amorphous ternary oxide containing indium and gallium in a mole ratio of 1 to 1, O atom (bonded to 2 In and 2 Ga; 3.29 Å from the defect) at an O vacancy with one H 3.2 Å away (charge -1; as H on metal; the missing O was bonded to 3 In and 1 Ga; the metals nearest to the vacant site are Ga at 1.7 Å, In at 1.8 Å, In at 2.5 Å, Ga at 3.6 Å and Ga at 3.7 Å); r²SCAN (remark: not checked against measurements; a learned potential made the glass; metals trap two of the electrons, and in HSE06 such forms are almost never as stable as charge +1; without the cell's charged background, about 0.2 eV higher per unit of positive charge; with the core hole its sign may differ); initial-state O 1s core-level shift (CLS) from the mean O binding energy in the defect-free film 0.47 eV; O 1s binding energy shift in the initial-state approximation, relative to the same atom without the defect 0.05 eV